First-principles data

- hexagonal lutetium manganite (space group P6₃cm, #185): PBE0 Mn spin magnetic moment ms 3.23 μB [measured: ordered moment 3.7 μB (hexagonal YMnO3 type, for Mn, neutron diffraction)]